First-principles data

| formula | system | theory | remark | result |
|---|---|---|---|---|
| hydrogen interstitial in low-density a-InGaZnO4 with a density of 5.53 g cm⁻³ | sample-averaged | HSE06 + transition-state theory with r²SCAN prefactors | a learned potential made the glass; the activation energy is too high, to judge by measurements | base-10 logarithm of the defect diffusivity in cm²/s at 100 °C in the +1 charge state -19.0; base-10 logarithm of the defect diffusivity in cm²/s at 200 °C in the +1 charge state -15.3; base-10 logarithm of the defect diffusivity in cm²/s at 300 °C in the +1 charge state -13.0; base-10 logarithm of the defect diffusivity in cm²/s at 400 °C in the +1 charge state -11.3 |
| an O vacancy in amorphous In-Ga oxide (In:Ga = 1:5) | mean over samples | HSE06 (relaxed in HSE06) + transition-state theory with r²SCAN prefactors | a learned potential made the glass; not checked against measurements | log10 defect diffusivity (cm²/s), 100 °C, E_F at conduction band minimum, trapping at q = 0 -25.1; log10 defect diffusivity (cm²/s), 200 °C, E_F at conduction band minimum, trapping at q = 0 -20.0; log10 defect diffusivity (cm²/s), 300 °C, E_F at conduction band minimum, trapping at q = 0 -16.7; log10 defect diffusivity (cm²/s), 400 °C, E_F at conduction band minimum, trapping at q = 0 -14.4 |
| H interstitial in amorphous In-Ga-Zn-O (In:Ga:Zn = 3:1:2) | 168-atom model no. 4 | r²SCAN + transition-state theory | a learned potential made the glass; the activation energy is too high, to judge by measurements | base-10 logarithm of the defect diffusivity in cm²/s at 100 °C in the +1 charge state -16.4; base-10 logarithm of the defect diffusivity in cm²/s at 200 °C in the +1 charge state -13.2; base-10 logarithm of the defect diffusivity in cm²/s at 300 °C in the +1 charge state -11.2; base-10 logarithm of the defect diffusivity in cm²/s at 400 °C in the +1 charge state -9.8 |
| H interstitial in amorphous Ga2O3 | 180-atom model no. 5 | HISS + transition-state theory with r²SCAN prefactors | a learned potential made the glass; the activation energy is too high, to judge by measurements | log10 defect diffusivity (cm²/s), 100 °C, E_F at conduction band minimum, trapping at q = -1 -36.2; log10 defect diffusivity (cm²/s), 200 °C, E_F at conduction band minimum, trapping at q = -1 -28.9; log10 defect diffusivity (cm²/s), 300 °C, E_F at conduction band minimum, trapping at q = -1 -24.0; log10 defect diffusivity (cm²/s), 400 °C, E_F at conduction band minimum, trapping at q = -1 -20.6 |